With r2SCAN ΔSCF, we obtain for an O atom (of a hydroxyl; neighbours Zn at 1.90 Å (which has 4 O), In at 2.15 Å (5 O); H at 0.989 Å; 0.99 Å from the defect) at interstitial H (charge -1; as a hydroxyl; nearest metals Zn at 2.6 Å, In at 2.8 Å, In at 2.8 Å, Zn at 2.9 Å and Zn at 3.1 Å) in amorphous InGaZnO4 of low density (4.75 g/cm³) (remark: a learned potential made the glass; it may ionize in a larger cell; metals trap two of the electrons, and in HSE06 such forms are almost never as stable as charge +1; without the cell's charged background, about 0.2 eV higher per unit of positive charge) an O 1s core-level shift (CLS) from the mean O binding energy in the pristine film of 0.07 eV.
Calculations on an isolated 2.2 nm thick (111) slab of Co (Fm-3m, no. 225) (11-atomic-layer-thick film) with RPBE on rescaled PBEsol geometries (remark: not checked against measurements) yield an energy per atom relative to the bulk crystal at 0 K of 0.114 eV/atom and an effective surface energy γ_eff at 0 K (excess energy per nominal area) of 1.84 J/m².
With r2SCAN+rVV10, we obtain for antipolar orthorhombic (Pbca) Hf0.25Zr0.75O2 with Ce on 6.25% of the cation sites (stress-free, one quasi-random Zr23Hf7Ce2O64 cell) a CN_eff(O) of 3.4 and an average bond length of O of 2.152 Å.
With rev-vdW-DF2 on r2SCAN+rVV10 geometries, we obtain for the reaction Si-O + H2O → Si-OH + H-O of one molecule with one Si-O bond in low-k organosilicate glass (SiCOH) with a 1:3 CH3:Si ratio (Si30C10O55H30 supercell) (3 typical bonds, averaged) (remark: barely checked against measurements; the glass is a bond-switching model; probably about 0.2 eV too low, to judge by coupled cluster on molecules; at some sites a higher saddle may lie on the way) a transition state energy E_TS (referenced to the free gas and pristine glass) of 1.39 eV and an activation energy relative to the molecule's lowest-energy state next to the bond of 1.72 eV.
With r2SCAN-D4//ωB97X-D3(BJ), we obtain for gaseous CrO2H(OiPr) (name: hydrido(isopropoxo)dioxochromium) (remark: not checked against measurements; the double hybrid and the other functionals disagree) a vertical IE of 10.56 eV, an adiabatic IE with rearrangement upon ionization of 7.54 eV, a vertical electron affinity of 1.56 eV, an AEA of 2.29 eV and an anion VDE of 2.73 eV.
Calculations on an O atom (neighbours Ga at 1.83 Å (which has 4 O), Ga at 1.83 Å (3 O), Zn at 2.06 Å (5 O); 3.17 Å from the defect) at an O vacancy (charge +1; the missing O was bonded to 3 Ga; nearest metals Ga at 1.9 Å, Ga at 2.1 Å, Ga at 2.4 Å, Ga at 2.8 Å and Zn at 3.1 Å) in amorphous oxide of Ga and Zn in the atomic ratio 2:1 with r2SCAN (remark: a learned potential made the glass; this form is never the stable one in HSE06) yield an integrated s spin density within the atom's PAW sphere of 0.005 electrons and an on-site p spin magnetisation within the PAW radius of 0.048 electrons.
With r2SCAN+rVV10, we obtain for an F atom (in C4F6; bonded to C; F-C 1.34 Å; one of 2 alike) of reacted octafluorocyclobutane (split into C4F6 (on Ta) and 2 × F (on Ta)) on clean (100) facet of the cubic polymorph of TaN (distorted structure) (surface coverage 0.65 nm⁻²) (remark: the thin slab distorts; the surface is metastable, as it has a lower form; other products may be lower) a height above the topmost non-hydrogen atom of the adsorbate-free surface of 3.7 Å.
With rev-vdW-DF2, we obtain for the band of the bend of OH bonded to two Al (the 2nd highest in wavenumber of 3 such; 2 modes per cell) at the reacting site before the step O-H* + O-HfCl3* → (O)2HfCl2* + HCl (earlier: HfCl4 binds at O-H and loses Cl as HCl) on hydroxylated α-Al2O3(0001) surface with 15.3 bridging OH groups per nm² (supercell cross-section 1.4 nm²) (remark: such values missed their lab check in r2SCAN+rVV10) an intensity-weighted mean harmonic frequency of 838 cm⁻¹.
Calculations on H2S on a fluorinated bixbyite In2O3(111) slab with 3.4 F in bridging sites per nm² (coverage 0.56 per nm², reacted: split into SH (on In) and H (on O), 1 S-H bond opened) with HSE06-D3//r2SCAN+rVV10 (remark: not checked against measurements; other products may be lower) yield an energy change on reactive adsorption of the gas-phase molecule (negative if exothermic) of -1.18 eV.
Calculations on gaseous C3F8 (name: octafluoropropane) with ωB97X-D3(BJ) yield a charge on each fluorine atom by Hirshfeld partitioning of -0.06 e, a lowest net atomic charge on C from Hirshfeld population analysis of 0.09 e and a maximum C partial atomic charge (Hirshfeld) of 0.20 e.
Calculations on loss of F⁻ from gaseous NbO2F⁻ to give NbO2 with ωB97M-V//ωB97X-D3(BJ) (remark: not checked against measurements) yield a D(0 K) of 5.11 eV.
Calculations on SiH3CH3* → SiH2CH3* + H* on the Si-terminated tetragonal MoSi2(112) surface with harmonic transition-state theory on r2SCAN+rVV10//rev-vdW-DF2 (remark: the same calculation in rev-vdW-DF2 missed its lab check on barriers) yield a log10 k_f(200 °C) in s⁻¹ of 8.4, a log10 k_f(300 °C) in s⁻¹ of 9.0, a log10 k_f(400 °C) in s⁻¹ of 9.3, a log₁₀(k_−1/s⁻¹), reverse step, per site with θ = 1 for each reacting adsorbate, T = 300 °C of -0.8 and a log₁₀ of the surface reaction probability per collision from the gas phase at 300 °C of -3.2.